At the HSE06 level, the complex formed by Zn on a lattice site and an interstitial H atom in silicon (Si) (charge 0, spin 1/2, about C1 symmetry, nucleus: Si with 4 Si at 2.36 to 2.37 Å, 3.76 Å from the atom with the most spin) (remark: probably depends on the cell's size) shows a spin-up minus spin-down electron count in the atom's Voronoi cell of 0.031 electrons, a l = 0 projected spin population in the atom's PAW sphere of 0.001 electrons, a site-projected net spin of p character (PAW sphere) of 0.013 electrons and an atomic d spin population ρ$_d$ (PAW sphere) of 0.001 electrons.